First-principles data

amorphous SiO2 surface with 4.1 OH groups per square nanometer, reaction O-H* + MgCp2 → O-Mg(C5H5)* + CpH (first ligand exchange), 1.45 nm² surface cell by r²SCAN+rVV10 (remark: one patch of a glass that a learned potential made; the reference surface relaxed to a lower form) → transition-state Hirshfeld charge of the reacting magnesium atom 0.47 e, highest occupied level of the slab relative to the vacuum level after the reaction and removal of any gaseous product -5.92 eV, energy of the slab's lowest unoccupied state relative to the vacuum level after reaction and removal of any gas-phase product -1.67 eV, shift in the cell's dipole toward the vacuum after the step and purge of any gaseous product, referenced to the pre-step surface 0.10 e Å
hydroxylated monoclinic HfO2(001), with 7.6 bridging OH per nm², F atom (bonded to Mo; F-Mo 1.85 Å; one of 3 alike) of intact adsorbed MoF6, coverage 0.95 per nm² by r²SCAN ΔSCF on r²SCAN+rVV10 geometries (remark: not checked against measurements; at best metastable, as a reacted form is lower) → initial-state contribution to the F 1s core-level shift relative to F bonded to Mo in gas-phase MoF6 -2.11 eV